Boltzmann transport with scattering in proportion to the density of states (r2SCAN's bands fitted to HSE06's, with spin-orbit coupling) gives AgCuB2Se4 (space group I-4) (temperature: 900, bands: hse06, doping: 19) a Seebeck coefficient at 900 K and an electron concentration of 10¹⁹ cm⁻³ (scattering rate proportional to the DOS) of -305 uV/K and a S (p = 10¹⁹ cm⁻³, T = 900 K, 1/τ ∝ DOS) of 429 uV/K.